Calculated properties

Calculations on tetragonal Na₂Ga₇Ge (P-4m2, No. 115) with DFT (r2SCAN) yield a total magnetic moment per atom of 0.00 μB/atom.
Calculations on orthorhombic BaTeS₃ (Pnma, No. 62) with r²SCAN+rVV10 yield a total magnetic moment per atom of 0.00 μB/atom.
With r²SCAN+U, we obtain for monoclinic TiP₂O₇ (P2₁, No. 4) a total magnetic moment per atom of 0.00 μB/atom.
With r²SCAN+rVV10, we obtain for tetragonal Al₂AsP (P-4m2, No. 115) a total magnetic moment per atom of 0.00 μB/atom.